Simulation summary

crystal  space group  system  method  remark  result
Fe2Co  No. 69  -  DFT-r2SCAN  -  net magnetic moment 2.4 μB per atom
ideal β-cristobalite GeO2  -  P = 1.5 GPa  WC  -  mean electron effective mass 0.31 electron masses
Y2In2AlN5  No. 166  -  DFT-PBE  -  hole mass (harmonic mean over directions) 0.625 m_e
GeSc2Se2Te2  No. 119  -  DFT-r2SCAN  -  volume 26 Å³ per atom
B3 BeS  -  -1% uniaxial deformation along [001]  PBE0@PBE  -  calculated smallest direct gap 7.514 eV
NbW3O8  No. 65  +1.5% uniaxial deformation along [001]  DFT-PBEsol  doubtful: the cells may differ in a second way, such as a distortion that only some of them made, so their differences needn't come from the stated change  mean transverse strain -0.483 %
PtPd2NiSi4  Pm  +1.5% biaxial strain in the (001) plane, other dimensions held  DFT-PBEsol  -  density of states within about 0.2 eV of the Fermi level 0.294 states/eV per atom; energy relative to the unstrained cell 7.522 meV/atom; mean in-plane stress, positive in tension 5.587 GPa
MgZnO2  Pmn21  -1.6% uniaxial strain along [001]  DFT-PBEsol  -  volume 12 Å³ per atom
HfZrSi2O8  No. 21  +0.5% uniaxial deformation along [100]  DFT-PBE  -  energy relative to the unstrained cell 0.158 meV/atom; uniaxial stress, positive in tension 0.885 GPa
MoReSe4  -  sheet, +0.8% uniaxial strain in its plane, at right angles to a shortest lattice vector  DFT (LDA)  -  density of states within about 0.2 eV of the Fermi level 0.483 states/eV per atom
Cu2GaAlO4  No. 164  ε_biax = -1% in the (0001) plane  SevenNet-l3i5 (machine-learned potential)  -  volume 11 Å³ per atom
Sr3HfTi2O9  No. 164  (0001) biaxial strain, ε∥ = +3%, ε⊥ = 0  DFT-PBEsol  -  mean distance to the nearest neighbour 2.153 Å; shortest distance from Ti to its first shell of neighbours 1.975 Å; longest distance from Ti to its first shell of neighbours 2.009 Å